r2SCAN meta-GGA predicts that a defect pair of an interstitial H atom and substitutional Sn on the Si site (H_i–Sn_Si) in α-quartz SiO2 (charge state +1) (remark: such values missed their lab check) has an initial-state O 1s BE shift vs. pristine bulk (one atom, 3.4 Å from defect center) of 0.83 eV, an initial-state O 1s BE shift vs. pristine bulk (one atom at 3.5 Å from the defect center, lower-valued of 2 distinct environments there) of 1.12 eV, an initial-state O 1s core-level shift (CLS, binding-energy scale) from pristine bulk for one atom in the shell 3.5 Å from the defect center, higher in value of the shell's 2 site classes of 1.21 eV and an initial-state O 1s BE shift vs. pristine bulk (one atom, 3.7 Å from defect center) of 0.82 eV.
r2SCAN meta-GGA predicts that interstitial Pt in α-Al2O3 [R-3c] (charge 0) (remark: such values missed their lab check) has an initial-state O 1s core-level shift (CLS, binding-energy scale) from pristine bulk for one atom in the shell 2.8 Å from the defect center, higher in value of the shell's 2 site classes of 0.21 eV, an initial-state O 1s BE shift vs. pristine bulk (one atom, 2.9 Å from defect center) of 0.11 eV, an initial-state O 1s BE shift vs. pristine bulk (one atom at 3.3 Å from the defect center, lower-valued of 2 distinct environments there) of -0.03 eV, an initial-state O 1s core-level shift (CLS, binding-energy scale) from pristine bulk for one atom in the shell 3.3 Å from the defect center, higher in value of the shell's 2 site classes of 0.55 eV and an initial-state O 1s BE shift vs. pristine bulk (one atom, 3.6 Å from defect center) of 0.49 eV.
r2SCAN meta-GGA gives a defect pair of the O self-interstitial and substitutional Si on the Hf site (O_i–Si_Hf) in monoclinic HfO2 (net charge -2, at the O lattice position having 3 Hf atoms 2.04 to 2.14 Å away) (remark: such values missed their lab check) an initial-state O 1s BE shift vs. pristine bulk (one atom, 5.5 Å from defect center) of -0.80 eV.
r2SCAN meta-GGA gives a defect pair of substitutional Ge on the Zr site and substitutional C on the O site (GeZr–CO) in m-ZrO2 (net charge +2, at the O lattice position having 3 Zr atoms 2.05 to 2.16 Å away) (remark: such values missed their lab check) an initial-state O 1s BE shift vs. pristine bulk (one atom, 4.2 Å from defect center) of 0.50 eV and an initial-state O 1s BE shift vs. pristine bulk (one atom, 5.3 Å from defect center) of 0.52 eV.
r2SCAN meta-GGA gives Ga on Zn's site next to a vacancy of In in InGaZnO4 [P2/m] (Ga and Zn ordered in rows, charge -2, on the In site with 6 O at 2.15 to 2.21 Å) (remark: such values missed their lab check) an initial-state O 1s BE shift vs. pristine bulk (one atom, 1.2 Å from defect center) of -1.13 eV, an initial-state O 1s BE shift vs. pristine bulk (one atom, 2.0 Å from defect center) of -0.05 eV, an O 1s core-electron binding energy shift ΔCEBE referenced to defect-free bulk (initial-state model, mean of 2 atoms at a distance of 2.8 Å from the defect centre) of -1.43 eV, an O 1s core-electron binding energy shift ΔCEBE referenced to defect-free bulk (initial-state model, mean of 2 atoms at a distance of 3.1 Å from the defect centre) of 0.01 eV, an O 1s core-electron binding energy shift ΔCEBE referenced to defect-free bulk (initial-state model, mean of 2 atoms at a distance of 3.3 Å from the defect centre) of -1.44 eV and an initial-state O 1s BE shift vs. pristine bulk (one atom at 4.0 Å from the defect center, lower-valued of 2 distinct environments there) of -1.71 eV.